Computed values

[HSE06 on r2SCAN geometries] low-density a-InGaZnO4 model with ρ = 5.24 g·cm⁻³, O atom (bonded to 1 In, 1 Ga and 1 Zn; 2.64 Å from the defect) at interstitial H (charge -1; as a hydroxyl; nearest metals Ga at 2.4 Å, Zn at 2.8 Å, In at 2.9 Å, Ga at 3.0 Å and Ga at 3.2 Å) (remark: such values missed their lab check; a learned potential made the glass; it may ionize in a larger cell; metals trap two of the electrons, and in HSE06 such forms are almost never as stable as charge +1; includes a lasting rearrangement of the glass): ¹⁷O quadrupolar coupling constant C_Q = 5.17 MHz